Task: estimate the r²SCAN result for a neutral selenium monovacancy (V_Se) in CoRb2Se2 [Ibam] (30 atoms/cell) (remark: not the ground state).
Answer: net spin magnetisation per cell 16 Bohr magnetons and highest spin moment of any atom 2.424 Bohr magnetons

Q: What does GGA-PBEsol give for a (10-11) slab of Rh3W [P63/mmc] (slab thickness = 15.9 Å)?
A: The surface energy σ is 3.3 J/m^2.

Q: What does MS0 give for a (100) slab of NbNiRh [Amm2] (slab thickness = 13.5 Å)?
A: The vacuum work function is 4.5 eV.

Task: estimate the EAM (force field) result for CoNi2 [P-3m1] (remark: without LO-TO splitting).
Answer: ω_max(Γ) 278 1/cm

Q: What does rMS-RPBEl give for the (010) surface of Y2Cr2C3 [C2/m] (5.0 Å film)?
A: The density of states within about 0.2 eV of the Fermi energy is 0.421 states/eV per atom.

Task: estimate the HSE06 result for a (10-11) slab of BiO12Sc6 [R-3] (slab thickness = 11.9 Å).
Answer: calculated band-gap energy 0.0 eV

Task: estimate the sX-LDA result for a (100) slab of BeS5Zn4 [I-4m2] (slab thickness = 3.7 Å).
Answer: calculated band-gap energy 3.8 eV

Q: What does HSE12s give for Ca5GaGe2 [I4/mcm]?
A: The density of states within about 0.4 eV of the Fermi energy is 0.512 states/eV per atom.

Q: What does HSE12s give for As4BGa2In [R3m]?
A: The density of states within about 0.4 eV of the Fermi energy is 0.026 states/eV per atom.

Q: What does HSE06 give for a (010) slab of GePdY2 [Amm2] (slab thickness = 7.7 Å) (remark: doubtful: it includes the strain energy of another functional's geometry)?
A: The surface energy σ is 1.4 J/m^2.

Q: What does HSE12 give for a (10-10) slab of HfInNTi [P-3m1] (slab thickness = 8.2 Å)?
A: The density of states within about 0.2 eV of the Fermi energy is 0.501 states/eV per atom.

Q: What does LDA give for AgIn [Pmma]?
A: The calculated band-gap energy is 0.0 eV.